Simulation summary

LDA predicts that anatase TiO₂:Sb,N (1 Sb replacing Ti, 1 N replacing O, 16-formula-unit cell) (lowest-energy configuration located, no residual stress, space group Pm, ideal anatase a ≤ b, single domain, 0 K, constant-strain (clamped) conditions) (remark: the same calculation in r2SCAN+rVV10 missed its lab check) has a dielectric constant along b between fields of ±1 MV/cm of 48.4, a b-axis induced polarization at E = 1 MV/cm (stiffer bias polarity) of 4.19 μC/cm2, a stored energy density U under an electric field of 1 MV/cm in the less polarizable sense along b of 2.09 J/cm³, a b-axis polarization induced by a 1 MV/cm field of the softer polarity of 4.20 μC/cm2 and a stored energy density at 1 MV/cm along the b axis for the softer field polarity of 2.11 J/cm³. LDA gives perovskite BaTiO3 with 4 Nd for Ba and 4 Al for Ti in 8 formula units (one quasi-random cell, stress-free, space group Cc, pseudocubic axes a ≤ b ≤ c, single domain at 0 K and fixed strain) (remark: the same calculation in r2SCAN+rVV10 missed its lab check) an effective k value along c over ±1 MV/cm of 55.7, an electric polarisation induced by a 1 MV/cm field in the less polarisable sense of the c axis of 4.64 μC/cm2, an energy-storage density W at E = 1 MV/cm (E ∥ c, stiffer polarity) of 2.27 J/cm³, a field-induced polarization at 1 MV/cm along c (softer field polarity) of 5.05 μC/cm2 and a c-axis energy storage density (ESD) at 1 MV/cm for the softer polarity of 2.53 J/cm³. LDA gives anatase TiO₂:Pb,F (1 Pb replacing Ti, 2 F replacing O, 16-formula-unit cell) (lowest-energy configuration in the search, zero-stress geometry, symmetry P-4m2, a ≤ b along the parent anatase axes, single-domain crystal at constant strain, 0 K) (remark: the same calculation in r2SCAN+rVV10 missed its lab check) a dielectric constant along b between fields of ±1 MV/cm of 44.5, a P_ind along b at 1 MV/cm of 3.85 μC/cm2 and a stored energy density U under an electric field of 1 MV/cm along b of 1.92 J/cm³. PBEsol gives Ruddlesden-Popper Sr4Ti3O10 with 4 Pb for Sr in 2 formula units (lowest arrangement found, stress-free, space group P1, the ideal Ruddlesden-Popper cell's axes a ≤ b, single domain at 0 K and fixed strain) (remark: the same calculation in r2SCAN+rVV10 missed its lab check; the cell is polar, so this may be a frozen ferroelectric's response) a dielectric constant along a between fields of ±1 MV/cm of 123, a dielectric polarisation induced along a by a 1 MV cm⁻¹ field in the lower-permittivity sense of 10.68 μC/cm2, a dielectric energy density under 1 MV/cm applied in the less polarizable sense along a of 4.80 J/cm³, a P(1 MV/cm) − P(0) along a in the softer sense of 10.90 μC/cm2 and an energy-storage density W at E = 1 MV/cm (E ∥ a, softer sense) of 4.88 J/cm³. LDA gives rutile TiO2 with 1 La for Ti and 1 V for Ti in 16 formula units (lowest arrangement found, stress-free, space group P1, the ideal rutile cell's axes a ≤ b, single domain at 0 K and fixed strain) (remark: the same calculation in r2SCAN+rVV10 missed its lab check; the rutile cell is partly reconstructed; the rutile cell can't hold a distortion that may lower it; the cell is polar, so this may be a frozen ferroelectric's response; undoped rutile TiO2 comes out much too soft) an effective k value along c over ±1 MV/cm of 234, an electric polarisation induced by a 1 MV/cm field in the less polarisable sense of the c axis of 18.28 μC/cm2, an energy-storage density W at E = 1 MV/cm (E ∥ c, stiffer polarity) of 8.81 J/cm³, a field-induced polarization at 1 MV/cm along c (softer field polarity) of 22.95 μC/cm2 and a c-axis energy storage density (ESD) at 1 MV/cm for the softer polarity of 11.82 J/cm³. r2SCAN+rVV10 with PBEsol's Born charges and ε∞ predicts that perovskite BaTiO₃ with 4 K on the Ba site and 4 Ta on the Ti site in 8 formula units (single special quasirandom structure, zero stress, SG Cc, pseudocubic a ≤ b ≤ c, monodomain, 0 K, clamped) (remark: this method missed its lab check; seems to include a switch that may be irreversible; the cell is polar, so this may be a frozen ferroelectric's response) has a dielectric constant along a between fields of ±1 MV/cm of 104, a dielectric polarisation induced along a by a 1 MV cm⁻¹ field in the lower-permittivity sense of 6.55 μC/cm2, a dielectric energy density under 1 MV/cm applied in the less polarizable sense along a of 2.96 J/cm³, a P(1 MV/cm) − P(0) along a in the softer sense of 11.71 μC/cm2 and an energy-storage density W at E = 1 MV/cm (E ∥ a, softer sense) of 5.34 J/cm³. PBEsol gives perovskite CaTiO3 with 1 Bi for Ca and 1 Sc for Ti in 8 formula units (one quasi-random cell, stress-free, space group P1, pseudocubic axes a ≤ b ≤ c, single domain at 0 K and fixed strain) (remark: the same calculation in r2SCAN+rVV10 missed its lab check; the perovskite cell's tilts and polarity may come from its cation order; functionals disagree on how polar it is; seems to include a switch that may be irreversible; the cell is polar, so this may be a frozen ferroelectric's response; r2SCAN+rVV10 overestimates undoped CaTiO3's permittivity) a dielectric constant along b between fields of ±1 MV/cm of 168, a b-axis induced polarization at E = 1 MV/cm (stiffer bias polarity) of 10.79 μC/cm2, a stored energy density U under an electric field of 1 MV/cm in the less polarizable sense along b of 4.80 J/cm³, a b-axis polarization induced by a 1 MV/cm field of the softer polarity of 18.77 μC/cm2 and a stored energy density at 1 MV/cm along the b axis for the softer field polarity of 7.01 J/cm³. r2SCAN+rVV10 with PBEsol's Born charges and ε∞ gives perovskite BaZrO₃ with 1 Zr substituting for Ba and 1 Ba vacancy per 8 formula units (lowest-energy supercell configuration found, free of stress, orthorhombic Pmm2, pseudocubic cell edges a ≤ b ≤ c, single domain at 0 K, clamped cell) (remark: not checked against measurements; the cell is polar, so this may be a frozen ferroelectric's response) a dielectric constant along b between fields of ±1 MV/cm of 35.4, a P_ind along b at 1 MV/cm of 3.05 μC/cm2 and a stored energy density U under an electric field of 1 MV/cm along b of 1.52 J/cm³.